When a free-standing 2D crystal of ZnMgSn6O8 (+2% biaxial strain in its plane) is calculated with r2SCAN, the electron effective mass is 0.62 m_e.
When t-zirconium(IV) oxide is calculated with PBE, the electron effective mass is 0.79 m_e.